DFT results

1. gas-phase reaction SiH3Me + H2O → SiH3(OH) + CH4: CCSD(T)//PBE0-D3(BJ) reaction enthalpy at 298 K -87.2 kJ/mol
2. amorphous multicomponent oxide with In, Ga and Zn cations in a mole ratio of 2:1:3, O atom (bonded to 3 In and 1 Ga; 3.97 Å from the defect) at an O vacancy (charge +2; the missing O was bonded to 2 In and 1 Zn; nearest metals Zn at 2.1 Å, In at 2.2 Å, In at 2.3 Å, In at 3.3 Å and Zn at 3.5 Å): LAK on r²SCAN geometries (remark: such values missed their lab check; a learned potential made the glass) quadrupole coupling C_Q of ¹⁷O 2.45 MHz
3. the gas-phase dissociation GaCl2(NH3)⁻ (in loosely held pieces) → GaCl2⁻ + NH3: ωB97M-V//ωB97X-D3(BJ) (remark: not checked against measurements) dissociation energy at 0 K 0.27 eV
4. BN (space group F-43m, #216), carbon–vacancy complex (C_B–Vac_B), in its lowest form at each charge: HSE06 (remark: not checked against measurements) transition level above valence band (0/-1) 2.29 eV, pressure coefficient of the transition level's height above the valence band (0/-1) 4 meV/GPa, pressure coefficient of the transition level's depth below the conduction band (0/-1) 0 meV/GPa
5. a free-standing (100) film of 12 cation layers cut from tetragonal (P42/nmc) HfO2, indexed on a 3.6 × 3.6 × 5.2 Å cell, bare: r²SCAN+rVV10 (remark: not checked against measurements; it may have no barrier to the lower form; only metastable) mean bond length of O bound to 3 cations (at the face with the lower vacuum level) 2.14 Å, mean Bader charge of O bound to 3 cations (at the face with the lower vacuum level) -1.31 e
6. gas-phase dissociation ZnCl2(OMe2)⁺ → ZnCl2 + Me2O⁺: ωB97M-V//ωB97X-D3(BJ) (remark: not checked against measurements) dissociation energy at 0 K 0.37 eV
7. Σ5 (001) twist grain boundary in rock-salt HfN: r2SCAN (remark: not checked against measurements; the cut leaves faces that lie above the crystal's plain ones) work of separation 1.62 J/m²
8. H-terminated Si(100)-(2×1) (one H per dimer atom), band of the bend of SiH bonded to three Si (8 modes per cell) at the reacting site before the step Si-H* + RuCp2 → Si-Ru(C5H5)* + CpH, 1.2 nm² cell: r²SCAN+rVV10 (remark: not checked against measurements; this method's intensities are noisy on Si and Ge, and weak ones by twofold or more) infrared intensity (per cell, field normal to the surface) 1.5 km/mol